Computed values

According to rev-vdW-DF2, the reaction Rh(C2H4)2(acac)* → Rh(C2H4)2* + acac* on Rh(111) precovered with 10.2 H per nm² (1.57 nm² cell, acac: acetylacetonate) (remark: this method missed its lab check on clean surfaces' barriers) has a transition-state energy relative to the adsorbed reactant of 0.50 eV and a transition-state energy relative to that on the clean surface, both referenced to the gas phase of 0.40 eV. At the LAK on r2SCAN geometries level, Ti-substituted 4H-SiC (P63mc, dopant concentration 7.6×10²⁰ cm⁻³, 1.56% of Si positions) (neutral dopant in a periodic supercell, quasi-cubic site with 4 C neighbors, undoped r2SCAN lattice parameters, 3m site symmetry, without SOC) (remark: not checked against measurements; another form is close in energy, and other methods may prefer it) shows a band center of the second-lowest Ti d-derived conduction-band level relative to E$_{VBM}$ of 4.05 eV, a bottom of the second Ti d level from the bottom in the conduction band, referenced to the valence band maximum of 3.87 eV, a top of the second-lowest Ti d sub-band lying in the conduction band relative to the valence band maximum of 4.34 eV, a fractional occupation of the second-lowest Ti d level in the CB of 0.0 % and a Ti site projection of the second Ti d-derived level from the bottom of those in the conduction band of 36 %. According to r²SCAN, an O vacancy near the interface of orthorhombic Hf$_{0.5}$Zr$_{0.5}$O$_2$(100) on amorphous Al$_2$O$_3$ (at a depth of 5.1 Å in amorphous Al$_2$O$_3$ from interface 2, 3-fold coordinated by Al) (remark: one site in one model; a metastable level in HSE06; the same calculation in HSE06 missed its lab check) has a trap energy above the o-Hf$_{0.5}$Zr$_{0.5}$O$_2$ valence band maximum, +1/0 transition of 2.47 eV. At the r²SCAN level, vacancy-mediated Li diffusion in nickel disilicide (Fm$\bar{3}$m, No. 225) (on the Si sublattice, in a pair with one Si vacancy) shows a lithium Bader net charge in the minimum-energy state of 0.83 e, a Li magnetic moment in the lowest-energy configuration of 0 Bohr magnetons, a defect relaxation volume in the ground state of -13.2 Å3, a d$_{min}$(Li-Ni) in the lowest-energy configuration of 2.43 angstrom and a d$_{min}$(Li-Si) in the lowest-energy configuration of 2.63 angstrom. According to rev-vdW-DF2, the band of the Si-C stretch of CH2 bonded to C and Si (mixed with the skeletal bend at Si bonded to C, two Cl and O; symmetric Si-O stretch of O bonded to two Si; one mode per cell) at the reacting site after the step O-H* + Si(nPr)Cl3 → O-Si(nPr)Cl2* + HCl on amorphous SiO$_2$ with a surface OH density of 4.1 nm⁻² (cell area 1.5 nm²) (remark: not checked against measurements; one small patch, and a learned potential made the glass; the product may have lower forms) has an integrated IR absorption intensity per cell, polarised along the surface normal of 2.2 km/mol. According to GGA-PBEsol, a 5-atom Mo cluster on bare GaN(10-10) (lowest form found, unreacted with the surface) (remark: the same calculation in r2SCAN+rVV10 missed its lab check; the intact adatom is only metastable; rests on an intact structure that is metastable against reacting with the surface) has a dissociation energy for loss of one atom as an isolated adatom of 2.25 eV. At the r2SCAN ΔSCF on r2SCAN+rVV10 geometries level, an O atom (in O2; bonded to O, and to Si of the surface) of reacted O3 (split into O (on N) and O2 (on Si)) on amorphous Si3N4 with 4.3 F and 4.3 NH per nm² (coverage 0.86 per nm²) (remark: not checked against measurements; one small patch, and a learned potential made the glass; the surface is metastable, as it has a lower form; other products may be lower) shows a ΔBE(O 1s) vs. O bonded to O in O$_3$(g) of -3.81 eV, an O 1s initial-state shift vs O bound to O in gaseous O$_3$ of -1.44 eV and a final-state contribution ΔE$_{final}$ to the O 1s BE shift from O bonded to a neighboring O in gaseous O$_3$ of -2.37 eV. According to harmonic transition-state theory on r2SCAN+rVV10//rev-vdW-DF2, the reaction Mo((CH$_3$)$_3$CN)2(N(CH$_3$)$_2$)2* → Mo((CH$_3$)$_3$CN)(N(CH$_3$)$_2$)2* + (CH$_3$)$_3$CN* on Mo(110) precovered with 9.1 CO per nm² (surface cell area 1.75 nm²) (remark: the same calculation in rev-vdW-DF2 missed its lab check on clean surfaces' barriers; the barrier may be far too high, as the path may not begin at the reactant's lowest pose; the layer rearranges into a higher form than its reference, and a lower one may exist; only an estimate, as no saddle converged; may be too fast, as any rise to the separated fragments isn't counted) has a log10 of the rate constant of the forward reaction in s⁻¹ at 200 °C of -22.7, a log10 of the rate constant of the forward reaction in s⁻¹ at 300 °C of -17.2, a log10 of the rate constant of the forward reaction in s⁻¹ at 400 °C of -13.2 and a decadic logarithm of the reactive sticking coefficient at 300 °C in the absence of blocking by the layer of -26.8. According to binary-encounter-Bethe (BEB) theory on G0W0 levels//ωB97X-D3(BJ), gaseous Ni(PF3)2 (name: bis(trifluorophosphine)nickel) (remark: not checked against measurements) has a Maxwell-averaged electron ionisation rate coefficient ⟨σv⟩ at T$_e$ = 2 eV of 4.7e-16 m³/s, a Maxwell-averaged electron ionisation rate coefficient ⟨σv⟩ at T$_e$ = 3 eV of 2.9e-15 m³/s, a Maxwell-averaged electron ionisation rate coefficient ⟨σv⟩ at T$_e$ = 5 eV of 1.6e-14 m³/s and a Maxwell-averaged electron ionisation rate coefficient ⟨σv⟩ at T$_e$ = 10 eV of 8.7e-14 m³/s. At the HSE06 level, a three-N-backbonded Ga dangling bond plus NH$_2$ near the interface between Si$_3$N$_4$ and the polar faces of Al$_{0.25}$Ga$_{0.75}$N (interface 1: metal-face Al$_{0.25}$Ga$_{0.75}$N(0001)/Si$_3$N$_4$, 0.6 Å into Al$_{0.25}$Ga$_{0.75}$N) (remark: one site in one model; the passivant also bonds to other atoms; its depth differs with its charge) shows a total spin magnetisation in charge state +1 of 1 Bohr magnetons and a largest Hirshfeld-projected spin on any one atom, an N atom, charge state +1 of 0.42 Bohr magnetons. According to DD-PBE0, oxygen vacancy in amorphous In–Ga–Zn–O (In:Ga:Zn = 4:1:1) (sample #5, 174 atoms) (remark: a learned potential made the glass; not checked against measurements; a lower path may be missing) has a long-range E$_m$ from the lowest-energy site in the +2 charge state of 1.47 eV. According to r2SCAN-D4//ωB97X-D3(BJ), the gas-phase dissociative ionization e⁻ + LaCl2(NEt2) → LaCl(NEt2)⁺ (rearranged) + Cl + 2 e⁻ (remark: not checked against measurements) has a thermochemical threshold E$_{th}$(0 K) of 10.31 eV.